SrThF6 [Fm-3m]
functional: r2SCAN shifted to the HSE06 gap with spin–orbit coupling
lowest photon energy with direct absorption coefficient α_dir ≥ 10 μm⁻¹: 9.70 eV
coefficient of direct absorption for 589 nm light: 0.00 per μm
theoretical maximum power conversion efficiency of a 0.5 μm thick solar cell from direct absorption: 0.0 %